Crystal & Space group & System & Method & Result \\
\hline
SrLaAgIn & F-43m & - & r²SCAN & density of states within about 0.2 eV of the Fermi energy 0.705 states/eV per atom; avg. Fermi velocity v$_F$ 4.218 10⁵ m/s; free-carrier plasma energy averaged over all directions 3.989 eV \\
Al5P3BiSb & R3m & - & BLYP & density of states within about 0.2 eV of the Fermi energy 0.032 states/eV per atom \\
Sc$_4$HfCu & P4/mmm & - & r²SCAN & density of states within about 0.2 eV of the Fermi energy 1.110 states/eV per atom; free-carrier plasma energy averaged over all directions 2.657 eV; basal-plane Drude plasma energy ħω_p 3.033 eV; Drude plasma energy ħω_p along the c axis 1.669 eV; orientationally averaged ρλ figure of merit 17.30 10⁻¹⁶ Ω m²; in-plane ρλ product 14.56 10⁻¹⁶ Ω m² \\
Mn2AuGe & P4/mmm & - & GGA-PBEsol & density of states within about 0.2 eV of the Fermi energy 0.588 states/eV per atom; avg. Fermi velocity v$_F$ 3.075 10⁵ m/s; spin polarization near E$_F$ -19.64 %; Hill shear modulus 63.61 GPa; modulus of elasticity (Hill average) 167.7 GPa; elastic tensor component C$_{11}$ 211.0 GPa \\
CrB-type TaB & - & -0.8% equibiaxial strain in (001) & HSE & density of states within about 0.2 eV of the Fermi energy 0.183 states/eV per atom; avg. Fermi velocity v$_F$ 7.430 10⁵ m/s; E(ε) − E(0) 2.870 meV atom⁻¹; mean in-plane stress σ$_∥$ (positive = tensile) -5.302 GPa \\
BaPt$_4$Zn & F-43m & - & MS-PBEl & density of states within about 0.2 eV of the Fermi energy 0.717 states/eV per atom \\
AgYPd$_2$ & P4/mmm & - & TM & density of states within about 0.2 eV of the Fermi energy 0.340 states/eV per atom; avg. Fermi velocity v$_F$ 5.270 10⁵ m/s \\
VSnSSe3 & Cm & on the lattice of ZrSnSSe3 & optB86b-vdW & density of states within about 0.2 eV of the Fermi energy 0.517 states/eV per atom; spin polarization near E$_F$ 87.63 %; largest local spin magnetic moment μ$_{spin}$ 1.300 μB \\
Fe$_3$PdO & Pm-3m & cell parameters taken from Fe$_3$PdN & SCAN & density of states within about 0.2 eV of the Fermi energy 0.737 states/eV per atom; spin polarization near E$_F$ -70.14 %; largest local spin magnetic moment μ$_{spin}$ 2.811 μB \\
trigonal BaSi2 & P-3m1 & +1.8% shear strain between [0001] and [1-100] & LDA & density of states within about 0.2 eV of the Fermi energy 0.370 states/eV per atom; avg. Fermi velocity v$_F$ 5.747 10⁵ m/s; E(ε) − E(0) 1.364 meV atom⁻¹; stress in shear 1.014 GPa \\
Hg2B & P-3m1 & - & LDA & density of states within about 0.2 eV of the Fermi energy 0.356 states/eV per atom \\
SrCdIn$_2$Ge & I4mm & - & GGA-PBEsol & density of states within about 0.2 eV of the Fermi energy 0.308 states/eV per atom; elastic tensor component C$_{11}$ 51.37 GPa; elastic tensor component C$_{12}$ 52.09 GPa; elastic tensor component C$_{13}$ 32.06 GPa; elastic tensor component C$_{33}$ 82.55 GPa; elastic tensor component C$_{44}$ 20.54 GPa \\
Sr2Ag3 & Immm & - & AM05 & density of states within about 0.2 eV of the Fermi energy 0.474 states/eV per atom \\
PtAg$_3$ & Pm-3m & ε_[001] = +1%, uniaxial & r²SCAN & density of states within about 0.2 eV of the Fermi energy 0.289 states/eV per atom; avg. Fermi velocity v$_F$ 9.859 10⁵ m/s; E(ε) − E(0) 0.409 meV atom⁻¹; uniaxial stress σ (positive in tension) 0.759 GPa \\
CaRu$_2$Ga$_3$ & P6/mmm & - & OFR2 & density of states within about 0.2 eV of the Fermi energy 0.829 states/eV per atom \\
Y$_3$InN & Pm-3m & +0.75% equibiaxial strain in (001) & BEEF-vdW & density of states within about 0.2 eV of the Fermi energy 0.429 states/eV per atom; E(ε) − E(0) 1.466 meV atom⁻¹; mean in-plane stress σ$_∥$ (positive = tensile) 1.395 GPa \\